{"formula": "W2B3", "sg": "#44", "xc": "N12", "N(E) within ~0.2 eV of EF [states/eV per atom]": 0.274}
{"formula": "Sn4NiPd", "sg": "#123", "case": "(101)-oriented surface, thickness t = 14.6 Å", "xc": "GGA-PBEsol", "vacuum work function [eV]": 4.23}